Formula  Symmetry  Case  experimental value  Functional  Remark  Result
Sn₃Cd₃Cu₂Rb₁₀Sb₂  Cmcm  -  -  r2SCAN meta-GGA  -  calculated density 4.01 g/cc; decomposition energy ΔE_d (compound minus competing phases) 38 meV/atom; cohesive energy E_c 1.98 eV/atom
BeB2CN4  I-42m  -  -  r2SCAN meta-GGA  -  shear modulus 357 GPa; Young's modulus E 807 GPa
MgLaIO₆  P6₃22  temperature: 300  -  Boltzmann equation in PET-MAD, on a structure that the potential relaxed and DFT didn't  -  coherence (tunnelling) conductivity normalised to total κ_L at 300 K (BTE, MLIP force constants) 4.28 %; 4ph share of the total scattering rate of heat-carrying phonons at 300 K (phonon BTE with an ML potential) 6.0 %; phonon mean-free-path at a normalised accumulated thermal conductivity of 0.5 at 300 K (Peierls–Boltzmann equation, ML interatomic potential) 30.7 nm; κ_L along a at 300 K (MLIP, BTE) 5.92 W/m-K; lattice contribution to the thermal conductivity along b at 300 K (Boltzmann transport, ML interatomic potential) 5.92 W/m-K; c-axis κ_lat at 300 K from Boltzmann transport with a machine-learned force field 5.66 W/m-K
Bi₂CdIr₂Zr  I-42d  -  -  r²SCAN+rVV10  -  compression modulus 125 GPa
zircon-type ZrSiO₄  -  temperature: 300  thermal conductivity 4.8 W/(m K) (zircon, along c, 298 K)  r2SCAN meta-GGA  -  lattice contribution to the c-axis thermal conductivity at 300 K from Boltzmann transport theory at the r2SCAN level 24.15 W/m-K
Al₄GaP₅  Imm2  -  -  Boltzmann equation in r²SCAN+rVV10  -  fraction of the phonon thermal conductivity carried by interband tunneling at 300 K (r2SCAN BTE) 0.60 %; lattice thermal conductivity anisotropy ratio κ_max/κ_min at 300 K (BTE, r2SCAN) 1.66; smallest principal value of the lattice thermal conductivity tensor at 300 K from the Boltzmann transport equation with r²SCAN 33.41 W/m-K; mean relative spectral width of the phonon modes at 300 K from Boltzmann transport theory at the r²SCAN level 0.37 %; Tr(κ_L)/3 at 300 K from DFT (r2SCAN) and the Boltzmann transport equation 43.78 W/m-K; mean phonon thermal conductivity κ_ph at 300 K and 20 nm grain size calculated using r2SCAN with van der Waals corrections 6.8 W/m-K
Ta4ZnGaC  F-43m  -  -  r2SCAN meta-GGA  -  compression modulus 227 GPa
Sn₂Ge₃SiO₁₂  Cmm2  -  -  HSE06 hybrid DFT  -  calculated direct band gap 3.53 eV
GaTl₂Mg₅  I4/mcm  (111) surface  -  r2SCAN meta-GGA  -  work function 3.77 eV
AlTiB₂O₆  P2/c  -  -  Boltzmann equation in r²SCAN+U  without scattering by spins  κ_lat anisotropy ratio (max/min) at 300 K from BTE calculations using r2SCAN with a Hubbard U correction 1.37; smallest principal value of the lattice thermal conductivity tensor at 300 K from the Boltzmann transport equation with r²SCAN+U 12.96 W/m-K; average lattice thermal conductivity at 300 K from the Boltzmann transport equation with r2SCAN+U 15.34 W/m-K
SnIn₃O₆  R-3  -  -  r²SCAN, for the best-conducting or the mean polarisation  -  interband onset energy (interband ε₂ = 1, best-conducting or average polarisation) 4.91 eV; lowest plasmon energy ħω_p (highest-conductivity or averaged polarization) 1.80 eV
BiSnPtIr₂Hf₂ScTe  Imm2  -  -  HSE06 hybrid DFT  -  calculated direct band gap 0.44 eV
Mg2GeTe4  Pnma  temperature: 900, bands: hse06, carriers: holes, doping: 19  -  perturbation theory (r²SCAN)  -  electronic dielectric constant supplied to AMSET 8.4
ZnPt₅As  P4/mmm  -  -  r²SCAN, from the Fermi surface  -  mean intraband plasma frequency 4.27 eV
Cs3SrSiS4I  P21  -  -  r2SCAN meta-GGA  -  volume per atom 35.9 Å³/atom
LuHfPO2  P3m1  -  -  r²SCAN+rVV10  -  calculated density 9.49 g/cc; decomposition energy ΔE_d (compound minus competing phases) 76 meV/atom; cohesive energy E_c 7.07 eV/atom